## Ir5Al6Zn6BiO24 (P-3m1)
r2SCAN meta-GGA results
shear modulus: 74 GPa
Young's modulus of elasticity: 194 GPa

## Al2CS (P-4m2)
HSE06 hybrid DFT results
theoretical energy gap: 1.18 eV

## gadolinium tin niobium oxide GdSn22NbO48 (Cmm2)
r2SCAN meta-GGA results
bulk modulus B0: 203 GPa

## copper(I) perrhenate (I-4)
r2SCAN meta-GGA results
formation energy from the elements: -1.40 eV per atom

## Cd3S3HCl (Pmn21)
HSE06 hybrid DFT results
theoretical energy gap: 2.88 eV

## strontium zinc oxide Sr2ZnO3 (Immm), element: O, temperature: 1200, vacancies: 2
PET-MAD corrected by r2SCAN+U, by classical dynamics results
remark: from simulated cells that differ widely
log₁₀ Dtr of O (or upper bound) at 1200 K for a vacancy fraction of 2% on its sublattice (classical MD, DFT-corrected potential): -6.93 cm²/s
base-10 logarithm of the partial ionic conductivity of oxygen at 1200 K with 2% of O sites unoccupied (value or upper bound): -1.58 log₁₀ of S/cm
O diffusion activation energy Ea (2% of O sites vacant, MD with a DFT-corrected MLIP): 1.45 eV

## TlIn2Ga2O10As (R-3)
r2SCAN meta-GGA results
bulk modulus B0: 153 GPa

## magnesium tungsten nitride Mg3WN4 (I-43m)
HSE06 hybrid DFT results
theoretical energy gap: 2.46 eV

## lithium tellurate (P4122)
DD-r2SCANH with spin-orbit coupling results
smallest vertical gap relative to the band gap Eg, both from DD-r2SCANH: 0.00 eV

## lead yttrium nitride PbY7N7 (P4/mmm)
r2SCAN meta-GGA results
bulk modulus B0: 131 GPa

## B2AsP (Cmmm)
r2SCAN meta-GGA results
shear modulus: 119 GPa
Young's modulus of elasticity: 279 GPa

## Zn2MgGdN16H32Cl8 (C2/m)
r2SCAN+rVV10 results
shear modulus: 10 GPa
Young's modulus of elasticity: 26 GPa

## Li3NbSe4 (Pna21), (110) surface
r2SCAN meta-GGA results
surface energy γ: 0.24 J/m2

## zirconium nitride Zr9N10 (P63/mmc)
r2SCAN meta-GGA results
mean atomic volume: 12.2 Å³ per atom

## CuNiVO4 (P4122)
r2SCAN+U results
bulk modulus B0: 174 GPa

## hafnium platinum silicide HfPtSi (Pnma)
r2SCAN meta-GGA results
mass per unit volume: 13.90 g/cm3
formation energy with respect to competing phases: -97 meV per atom
cohesive energy per atom: 6.73 eV per atom
DOS at the Fermi level: 0.07 per eV per atom

## B20 osmium monosilicide, compare: mixture
RPBE against the same mixture relaxed again results
RPBE energy relative to the mixture of competing phases: 13 meV per atom

## SnGeSiO6(101) surface (P42nm)
r2SCAN meta-GGA results
surface energy γ: 0.78 J/m2

## LiOH·H2O (Ama2)
HSE06 hybrid DFT results
theoretical direct band gap: 6.73 eV

## Ba3SnSeS3 (R3m), neutral Se vacancy
r2SCAN meta-GGA results
change in net spin moment caused by a single vacancy: 0.00 μB

## scandium indium aluminum oxide ScInAl2O6 (Pna21), (010) surface plane
r2SCAN meta-GGA results
surface energy γ: 1.46 J/m2

## SrCdO2 (R-3m)
HSE06 hybrid DFT results
formation energy from the elements: -1.88 eV per atom

## CdMgLi4As2Te(11-20) surface (P3m1)
r2SCAN+rVV10 results
surface energy γ: 0.66 J/m2

## CsC8Te (P-1)
r2SCAN+rVV10 results
formation energy from the elements: -0.18 eV per atom